Computed values

We ran HSE06 hybrid DFT on the Hf–Hf complex (HfLa–HfLa) in A-type La2O3 (ground-state configuration in each charge state) (remark: depends on the cell's size; its two charges lie on unlike sites or axes; not checked against measurements) and found that its shift per unit pressure of the (+2/0) defect level measured from the valence band edge, E_T − E_V is 3 meV/GPa and its d(E_C − E_T)/dp, +2/0 level is 2 meV/GPa.
When Sn replacing Al (SnAl) in rhombohedral AlLaO3 (ground-state configuration in each charge state) is calculated with r2SCAN meta-GGA (remark: rough, as the host's stress is far from linear; one charge would lose its carrier to a band; not checked against measurements), the shift per unit pressure of the (+1/-1) defect level measured from the valence band edge, E_T − E_V is 30 meV/GPa and the d(E_C − E_T)/dp, +1/-1 level is -36 meV/GPa.